Cs2YAgF6 (space group Fm-3m) by r2SCAN meta-GGA => min. optical phonon freq. at Γ (imag. as negative) 41.09 cm⁻¹, direction-averaged optical dielectric constant 2.394, polarization-averaged long-wavelength refractive index 1.547, n$_e$ − n$_o$ 0.000